Calculated properties

F on O's site next to La on Al's site in α-Al2O3 (space group R-3c) (in its lowest form at each charge) was studied in hybrid DFT (HSE06) (remark: not checked against measurements), where its formation enthalpy change ΔHf of the defect (q = -1, EF = E_VBM) at -1.5% hydrostatic volumetric strain equals 531 meV, its formation enthalpy change ΔHf of the defect (q = -1, EF = E_VBM) at +1.5% hydrostatic volumetric strain equals -525 meV, its E_form(ε_biax = +2%) − E_form(ε_biax = 0), (001) plane, q = -1, EF = EV equals -1757 meV, its formation enthalpy change of the defect in charge state -1 with uniaxial loading along [100] to -1% strain, preferred orientation, Fermi energy at the valence-band edge equals 229 meV and its formation enthalpy change of the defect in charge state -1 with uniaxial loading along [100] to +1% strain, preferred orientation, Fermi energy at the valence-band edge equals -315 meV.